Computed values

Crystal	System	Theory	Shortest N-Ru bond length between adsorbate and surface [Å]
pyridine adsorbed on bare Ru(10-10)	coverage 1.09 per nm², intact	rev-vdW-DF2	2.10